Computed values

## Ge(001)-(2×1) with no spectator adsorbates around the reaction site, reaction PH2* → PH* + H* (decomposition of an adsorbed fragment; the group's H moves to a surface Ge atom that is bonded to its site, and its P atom bonds to a surface Ge atom that is bonded to its site) at neighbouring atoms of two dimers in one row (Ge-PH2 and Ge-H), 2.56 nm² surface cell
transition-state theory on rev-vdW-DF2//r²SCAN+rVV10 results
remark: r2SCAN+rVV10 missed its lab check on barriers
log10 of the rate constant of crossing the barrier in s⁻¹ (300 °C): 6.0
log10 of the rate constant of crossing the barrier in s⁻¹ (400 °C): 6.9
log10 of the rate constant of crossing the barrier in s⁻¹ (500 °C): 7.6

## thermal ALD of Rh on Rh(211) from RhCp(CO)2, then NH3, doses: 10 Pa for 2 s then 100 Pa for 10 s, with 5 s purges
a mean-field microkinetic model on optB88-vdW//rev-vdW-DF2 (worse than guessing on published processes) results
remark: this model missed its lab check; every site acts as a step edge in the model; the precursor already loosens a ligand as it lands; the model has no sink for the precursor's carbon, so any that stays limits growth; no sign that the precursor is stable
highest temperature of the ALD window (scanned from 50 to 400 °C): 400 °C

## O* on clean Ir(111), θ = 0.98 nm⁻²
RPA@PBEsol//r²SCAN+rVV10 results
adsorption energy (negative if bound): -4.13 eV

## O-site N dopant in amorphous InGaZnO (In/Ga/Zn = 10/1/1), on O site, pre-defect bond distances to Ga/In/In = 1.87/2.19/2.31 Å
HSE06 hybrid DFT results
remark: a learned potential made the glass; not checked against measurements, and a related check on crystals missed; a single hole may be bound too weakly; one site in one model
effective correlation energy U: 0.65 eV

## gas-phase dissociative ionization e⁻ + AlH2(iBu) → AlH(iBu) + H⁺ + 2 e⁻
r²SCAN-D4//ωB97X-D3(BJ) results
remark: not checked against measurements
thermochemical threshold energy at 0 K: 17.01 eV

## OH-terminated m-HfO$_2$($\bar{1}$11) (terminal OH: 2.3 nm⁻², bridging OH: 2.3 nm⁻²), C atom (bonded to 4 C) of intact adsorbed tBuCOOH, θ = 0.76 nm⁻²
PBEsol ΔSCF on r²SCAN+rVV10 geometries results
remark: its lab check passed, but had no case like this; at best metastable, as a reacted form is lower
core-level C 1s binding energy (from the vacuum level of the adsorbate-free surface, calibrated to one measured line): 290.78 eV

## gas-phase reaction [GaH2(NEt2)]2 → 2 GaH2(NEt2)
CCSD(T)//PBE0-D3(BJ) results
remark: not checked against measurements
dissociation enthalpy at 298 K: 200.6 kJ/mol

## La$_5$RuPb$_3$ (P6$_3$/mcm, no. 193), r2SCAN-relaxed structure
r²SCAN + spin-orbit coupling results
mean Fermi velocity: 1.95 ×10⁵ m/s

## Ta (Im-3m), Si on Ta's site at the 1/2⟨111⟩ screw dislocation, Burgers vector 1/2⟨111⟩, line along ⟨111⟩, one defect per 8.5 Å of line
DFT (PBEsol) results
distance from Si to its nearest atom (in the bulk): 2.82 Å
Löwdin charge of Si (in the bulk): -0.32 e

## alpha-quartz silicon(IV) oxide (P3$_2$21, no. 154), F$_\text{i}$-F$_\text{i}$ pair, charge -1, spin 1/2, about C1 symmetry, nucleus: Si with 2 F at 1.66 to 1.70 Å and 4 O at 1.68 to 1.85 Å, 1.85 Å from the atom with the most spin
PBEsol on HSE06 geometries results
remark: this charge is never the stable one; HSE06, which gave the structure, may spread the hole too far
net spin on the atom (in its Voronoi cell): -0.008 electrons

## CH$_3$ on the bare NiAl(110) surface, coverage 1.08 × 10¹⁴ cm⁻², molecular state
vdW-DF2 results
shortest bond from adsorbate C to surface Al: 2.02 Å

## P63mc 4H-SiC with 2.08% Ge occupancy of the C sublattice (1.0×10²¹ cm⁻³), r2SCAN cell dimensions of the dopant-free crystal, periodic neutral dopants, k site 4-fold coordinated by Si, local point group 3m, spin-orbit effects excluded
r2SCAN meta-GGA results
remark: not checked against measurements; another form is close in energy, and other methods may prefer it
band velocity relative to the undoped band's (corrected for the array's band folding, conduction band, at the level that one electron per dopant would reach): 0.97
spectral weight kept by the unfolded band (conduction band, at the level that one electron per dopant would reach): 94 %
share of the band on Ge (conduction band, at the level that one electron per dopant would reach): 1.6 %
share of the band on the replaced atom before doping (conduction band, at the level that one electron per dopant would reach): 0.9 %

## gaseous Si(CH2Ph)Cl3, name: (benzyl)trichlorosilane
B2GP-PLYP-D3(BJ)//ωB97X-D3(BJ) results
adiabatic electron affinity: 0.39 eV

## an adlayer of atomic Ti on Si-terminated TiSi(210) (axes b < c < a), 0.97 nm² cell
rev-vdW-DF2 results
work function (1.0 per nm²): 3.89 eV
mean Bader charge per adsorbate (1.0 per nm²): 0.67 e
work function (16.4 per nm²): 3.77 eV
mean Bader charge per adsorbate (16.4 per nm²): 0.21 e

## dissociation of adsorbed CH$_3$CNCH$_3$ into adsorbed CH$_3$NCCH$_2$ and H on Cu(111)
harmonic transition-state theory on RPBE//rev-vdW-DF2 results
log10 of the forward rate constant in s⁻¹ (200 °C): -5.0
log10 of the forward rate constant in s⁻¹ (300 °C): -2.0
log10 of the forward rate constant in s⁻¹ (400 °C): 0.1
log10 of the backward rate constant in s⁻¹ (300 °C, per site at unit coverages): 7.2

## Ir–S bond scission on electron attachment to gas-phase IrS giving Ir⁻ and neutral S
PBE0-D3(BJ)//ωB97X-D3(BJ) results
remark: not checked against measurements
thermochemical threshold energy at 0 K: 2.80 eV